Simulation summary

r2SCAN+rVV10 run on tetragonal LiGeBO4 (#82) (remark: without LO-TO splitting) finished: highest-frequency Γ mode without LO–TO splitting = 930 cm⁻¹
r2SCAN, of the electrons alone, at long wavelengths run on Ba2HfS4 (I4/mmm) finished: birefringence Δn = 0.117, refractive index = 2.479
DFT (PBE) run on monoclinic PbBi2O5 (#15) finished: atomic volume = 17.4 Å³ per atom
r2SCAN meta-GGA run on orthorhombic tin(II) iodide (SnI2) (#59) finished: hole effective mass in the heaviest direction = 1.11 m0, splitting between the top two valence bands at the VBM = 0.11 eV, closest approach in energy of the next band to the lowest conduction band in the vicinity of the CBM = 0.00 eV, minimum VB1–VB2 splitting over states near the VBM = 0.00 eV, average in-plane electron effective mass (r2SCAN) = 0.16 m0